* Mg₄Ga₄PN₃ [No. 107]: r²SCAN V/N 14 Å³ per atom
* FeCo₂PtN [No. 123]: TM net spin moment 1.2 Bohr magnetons per atom
* full-Heusler HfCo₂Ga, -3% uniaxial strain along [111], other dimensions held: PBEsol min. optical phonon freq. at Γ (imag. as negative) 197.5 cm⁻¹
* Al₄CN₂O [No. 121]: PBEsol V/N 11 Å³ per atom
* TaW5 [P-3m1]: SevenNet-l3i5 (machine-learned potential) E_f -0.1 eV atom⁻¹
* Pb₂Sn₂Se₂TeS [No. 8]: PET-OMAD-S (machine-learned potential) (remark: without LO-TO splitting) top zone-centre optical mode 165 cm⁻¹
* CsNa₂Bi [No. 59], -1.5% uniaxial strain along [010]: r²SCAN V/N 41 Å³ per atom
* Sr₂Au₄ZnAgAl₄ [No. 12], at 2 GPa: PBEsol (remark: without LO-TO splitting) top zone-centre optical mode 314 cm⁻¹